CuAg₃Zn₂Si₂S₈ (P1) was studied in DFT (PBEsol), where its electron band mass equals 0.20 m_e.
Neutral Sn_Ge in In₂SnGeTe₄ (P2/m) (supercell of 32 atoms) was studied in HISS, where its density of states N(E) averaged over approximately EF ± 0.4 eV equals 0.336 states/eV per atom.
La₄InGe (P2₁/m) was studied in r2SCAN meta-GGA, where its density of states N(E) averaged over approximately EF ± 0.4 eV equals 1.028 states/eV per atom.
Sr_Ta (site 1 of 2) in 6R-tantalum diselenide (1 out of 8) was studied in r2SCAN+D3(BJ), where its energy of substitution equals 0.65 eV.
Within DFT-LDA, a MgAgBi(110) slab (F4̄3m) (t_film = 16.4 Å) is found to have a density of states N(E) averaged over approximately EF ± 0.2 eV of 0.220 states/eV per atom.
Within WC, CuBiMo₂O₈ (P1) is found to have a calculated largest energy gap near the Fermi level of 0.935 eV and a calculated E_LUMO − E_HOMO of 0.935 eV.
Within DFT (PBEsol), a 2D sheet of UO₂Cl is found to have an electron affinity χ of 5.67 eV.
Li₂LaSbO₄ (Imma) was studied in r2SCAN meta-GGA, where its volume per atom equals 13.8 Å^3/atom.